Crystal  Space group  System  measured  Method  Result
Ni  -  -  shear modulus = 76 GPa (fcc), Young's modulus = 200 GPa (fcc, 298 K), C11 = 246.5 GPa (single crystal, 293 K, adiabatic)  PBEsol  N(E) within ~0.2 eV of EF 1.649 states/eV per atom; average Fermi velocity 2.842 10⁵ m/s; spin polarisation in the vicinity of the Fermi level -79.28 %; Hill shear modulus 105.7 GPa; VRH Young's modulus 274.4 GPa; elastic constant C11 312.5 GPa
fluorite-type PtGa₂  Fm3̄m  -  -  PBEsol  N(E) within ~0.2 eV of EF 0.378 states/eV per atom; average Fermi velocity 10.62 10⁵ m/s; melting temperature 1082 K
B2 TiRu  Pm-3m  -  -  r2SCAN  N(E) within ~0.2 eV of EF 0.238 states/eV per atom; average Fermi velocity 6.667 10⁵ m/s; direction-averaged ωp 4.671 eV; orientationally averaged ρλ figure of merit 16.79 10⁻¹⁶ Ω m²
Na3Cu2  P4/mmm  at 2 GPa  -  SCAN  N(E) within ~0.2 eV of EF 0.291 states/eV per atom